Computed values

Compound  Space group  Functional  Result
Hf2BiSb  P4mm  r²SCAN  5d-projected electron count per Hf site in the occupied bands 3.1; EF-referenced center of mass of the occupied Hf 5d partial DOS -1.85 eV; 6s-projected electron count per Bi site in the occupied bands 1.7; EF-referenced center of mass of the occupied Bi 6s partial DOS -10.86 eV; 6p-projected electron count per Bi site in the occupied bands 3.4; EF-referenced center of mass of the occupied Bi 6p partial DOS -2.56 eV
cubic Y6In2ON  Fm-3m  r²SCAN  2p-projected electron count per O site in the occupied bands 4.9; EF-referenced center of mass of the occupied O 2p partial DOS -6.43 eV; 2p-projected electron count per N site in the occupied bands 4.1; EF-referenced center of mass of the occupied N 2p partial DOS -4.28 eV
hexagonal Sc2ZnC  P63/mmc  r²SCAN  3d-projected electron count per Sc site in the occupied bands 1.8; 3d-projected electron count per Zn site in the occupied bands 10; EF-referenced center of mass of the occupied Zn 3d partial DOS -7.26 eV; 2p-projected electron count per C site in the occupied bands 3.5; EF-referenced center of mass of the occupied C 2p partial DOS -2.30 eV
tetragonal Rb2Cu2TiS4  P42/mcm  r²SCAN  4p-projected electron count per Rb site in the occupied bands 6.0; mean energy of the filled rubidium 4p states measured from the valence band edge -11.21 eV; 3d-projected electron count per Cu site in the occupied bands 9.7; mean energy of the filled copper 3d states measured from the valence band edge -1.83 eV; 3d-projected electron count per Ti site in the occupied bands 2.8; mean energy of the filled titanium 3d states measured from the valence band edge -2.67 eV
orthorhombic Y3Ti2Al9  Immm  r²SCAN  4d-projected electron count per Y site in the occupied bands 2.2; EF-referenced center of mass of the occupied Y 4d partial DOS -1.99 eV; 3d-projected electron count per Ti site in the occupied bands 2.9; EF-referenced center of mass of the occupied Ti 3d partial DOS -1.24 eV; 3p-projected electron count per Al site in the occupied bands 2.3; EF-referenced center of mass of the occupied Al 3p partial DOS -2.86 eV
tetragonal Zr4MoPd3  P4/mmm  r²SCAN  4d-projected electron count per Zr site in the occupied bands 2.9; EF-referenced center of mass of the occupied Zr 4d partial DOS -2.23 eV; 4d-projected electron count per Mo site in the occupied bands 5.4; EF-referenced center of mass of the occupied Mo 4d partial DOS -1.62 eV; 4d-projected electron count per Pd site in the occupied bands 9.2; EF-referenced center of mass of the occupied Pd 4d partial DOS -3.81 eV
monoclinic Rb2MgU2S6  C2/m  r²SCAN+rVV10  4p-projected electron count per Rb site in the occupied bands 6.0; EF-referenced center of mass of the occupied Rb 4p partial DOS -11.80 eV; 6d-projected electron count per U site in the occupied bands 2.4; 5f-projected electron count per U site in the occupied bands 2.9; EF-referenced center of mass of the occupied U 5f partial DOS -1.22 eV; 3p-projected electron count per S site in the occupied bands 4.7
tetragonal NiPt9Ga2  P4/mmm  r²SCAN  3d-projected electron count per Ni site in the occupied bands 8.7; EF-referenced center of mass of the occupied Ni 3d partial DOS -2.24 eV; 5d-projected electron count per Pt site in the occupied bands 8.9; EF-referenced center of mass of the occupied Pt 5d partial DOS -3.53 eV; 4s-projected electron count per Ga site in the occupied bands 1.2; EF-referenced center of mass of the occupied Ga 4s partial DOS -7.12 eV